First-principles data

Within DFT (r2SCAN), IrPt7 (Fm-3m) is found to have a density of states within about 0.2 eV of the Fermi level of 1.633 states/eV per atom. Within v2-sregTM, Sc2CoIn (P4/mmm) (-1.5% biaxial strain in the (100) plane, other dimensions held) is found to have a density of states within about 0.2 eV of the Fermi level of 0.442 states/eV per atom, a mean Fermi velocity of 4.551 10⁵ m/s, a spin polarisation near the Fermi level of 9.32 % and a largest spin moment on one atom of 1.257 μB. Within DFT (LDA), TaMoS3Te (P3m1) is found to have a density of states within about 0.2 eV of the Fermi level of 0.721 states/eV per atom and a largest spin moment on one atom of 0.000 μB. Within r2SCAN+rVV10, ZrTe2 (R-3m) (+1% biaxial strain in the (0001) plane, other dimensions held) is found to have a density of states within about 0.2 eV of the Fermi level of 0.185 states/eV per atom, a mean Fermi velocity of 3.890 10⁵ m/s, an energy relative to the unstrained cell of 1.800 meV/atom and a mean in-plane stress, positive in tension of 0.902 GPa. Within DFT (r2SCAN), YZrAl (P4/nmm) is found to have a density of states within about 0.2 eV of the Fermi level of 0.929 states/eV per atom, a Drude plasma energy (mean over directions) of 2.877 eV, a Drude plasma energy (in the basal plane) of 2.972 eV, a Drude plasma energy (along c) of 2.677 eV, a resistivity times mean free path, ρλ (mean over directions) of 19.12 10⁻¹⁶ Ω m² and a resistivity times mean free path, ρλ (in the basal plane) of 18.57 10⁻¹⁶ Ω m². Within hybrid DFT (HSE06), HfPdCu (I4mm) is found to have a density of states within about 0.2 eV of the Fermi level of 0.300 states/eV per atom and a mean Fermi velocity of 6.257 10⁵ m/s. Within r2SCAN+SOC, MoRh (P-6m2) is found to have a density of states within about 0.2 eV of the Fermi level of 0.903 states/eV per atom and a mean Fermi velocity of 4.953 10⁵ m/s. Within DFT (r2SCAN), ordered Ta0.5Nb2.5Co (I4/mmm) is found to have a density of states within about 0.2 eV of the Fermi level of 1.043 states/eV per atom, a shear modulus (Hill average) of 42.06 GPa, a Young's modulus (Hill average) of 117.8 GPa, an elastic constant C11 of 271.8 GPa, an elastic constant C12 of 197.1 GPa and an elastic constant C13 of 140.4 GPa. ordered TiS0.5Se1.5 (Pm) (+3% uniaxial strain along [100]) was studied in LDA (VWN), where its density of states within about 0.2 eV of the Fermi level equals 0.278 states/eV per atom. Rh2Cu3 (R-3m) was studied in optB88-vdW, where its density of states within about 0.2 eV of the Fermi level equals 1.215 states/eV per atom, its spin polarisation near the Fermi level equals -41.03 % and its largest spin moment on one atom equals 0.730 μB. Within vdW-DF-cx, VFeCoSi (F-43m) is found to have a density of states within about 0.2 eV of the Fermi level of 0.566 states/eV per atom, a mean Fermi velocity of 1.870 10⁵ m/s, a spin polarisation near the Fermi level of 84.27 % and a largest spin moment on one atom of 1.043 μB. LuCo2Ge2 (I4/mmm) (+3% uniaxial strain along [001]) was studied in DFT (r2SCAN), where its density of states within about 0.2 eV of the Fermi level equals 0.391 states/eV per atom, its energy relative to the unstrained cell equals 7.053 meV/atom and its uniaxial stress, positive in tension equals 5.177 GPa. YOsGe3 (I4mm) was studied in hybrid DFT (HSE06), where its density of states within about 0.2 eV of the Fermi level equals 0.283 states/eV per atom. Within rVV10, TiMoP (Pmmn) is found to have a density of states within about 0.2 eV of the Fermi level of 0.667 states/eV per atom. BaSr (Pm-3m) was studied in DFT (r2SCAN), where its density of states within about 0.2 eV of the Fermi level equals 1.486 states/eV per atom, its mean Fermi velocity equals 2.569 10⁵ m/s, its Drude plasma energy (mean over directions) equals 2.280 eV and its resistivity times mean free path, ρλ (mean over directions) equals 32.58 10⁻¹⁶ Ω m². Mg2Zr2Zn (I4/mmm) was studied in DFT (LDA), where its density of states within about 0.2 eV of the Fermi level equals 0.666 states/eV per atom. Within optB86b-vdW+U, SrBaCu2As2 (P-3m1) is found to have a density of states within about 0.2 eV of the Fermi level of 0.154 states/eV per atom. Mg6AlGe (P4/mmm) was studied in hybrid DFT (HSE06), where its density of states within about 0.2 eV of the Fermi level equals 0.352 states/eV per atom. Y6Al2N (Fm-3m) was studied in DFT (r2SCAN) (remark: doubtful: the average over energy may be far from the value at the Fermi level itself, and can even change the other way), where its density of states within about 0.2 eV of the Fermi level equals 0.798 states/eV per atom. Within DFT (LDA), MgLaIrGe2 (I-4m2) is found to have a density of states within about 0.2 eV of the Fermi level of 0.462 states/eV per atom. MnAuGa (P63/mmc) was studied in rev-vdW-DF2+SOC, where its density of states within about 0.2 eV of the Fermi level equals 0.588 states/eV per atom, its largest spin moment on one atom equals 3.384 μB and its largest orbital moment on one atom, in size equals 0.019 μB. Mg2AuN (R3m) was studied in hybrid DFT (HSE06), where its density of states within about 0.2 eV of the Fermi level equals 0.111 states/eV per atom. Within hybrid DFT (HSE06), Mg2La2Pd (I4/mmm) (+1.5% biaxial strain in the (001) plane) (remark: doubtful) is found to have a density of states within about 0.2 eV of the Fermi level of 0.631 states/eV per atom. Within rMS-RPBEl, Ca2Au3Si (Pmm2) (on the lattice of Sr2Au3Si) is found to have a density of states within about 0.2 eV of the Fermi level of 0.540 states/eV per atom. Experimentally, TiN (Fm-3m) has a shear modulus of 173 GPa (Brillouin scattering), a Young's modulus of 440 GPa, a C11 of 625 GPa (cubic) and a C12 of 165 GPa (cubic). osbornite (TiN) was studied in DFT (r2SCAN), where its density of states within about 0.2 eV of the Fermi level equals 0.407 states/eV per atom, its mean Fermi velocity equals 7.308 10⁵ m/s, its shear modulus (Hill average) equals 197.8 GPa, its Young's modulus (Hill average) equals 485.0 GPa, its elastic constant C11 equals 611.0 GPa and its elastic constant C12 equals 136.6 GPa. ZrTe2S (P21/m) was studied in HSE06+D3(BJ), where its density of states within about 0.2 eV of the Fermi level equals 0.156 states/eV per atom. Within HSE12s, CuPdP (F-43m) is found to have a density of states within about 0.2 eV of the Fermi level of 0.394 states/eV per atom and a mean Fermi velocity of 9.824 10⁵ m/s. Within hybrid DFT (HSE06), GaAl3N3P (P3m1) is found to have a density of states within about 0.2 eV of the Fermi level of 0.117 states/eV per atom. Ga4AlN2As3 (R3m) was studied in DFT (LDA), where its density of states within about 0.2 eV of the Fermi level equals 0.096 states/eV per atom. Within OFR2, Zr6BSi2 (P-62m) (on the lattice of Ti6BSi2) is found to have a density of states within about 0.2 eV of the Fermi level of 0.816 states/eV per atom. Within DFT-PBEsol, Ta2W2Mo (C2/m) is found to have a density of states within about 0.2 eV of the Fermi level of 0.487 states/eV per atom, a shear modulus (Hill average) of 106.4 GPa, a Young's modulus (Hill average) of 281.8 GPa, a Poisson's ratio (Hill average) of 0.325, a longitudinal speed of sound in a polycrystal of 4.931 km/s and a transverse speed of sound in a polycrystal of 2.512 km/s. CdY2ScN (P4/mmm) (on the lattice of MgY2ScN) was studied in hybrid DFT (HSE06), where its density of states within about 0.2 eV of the Fermi level equals 0.475 states/eV per atom.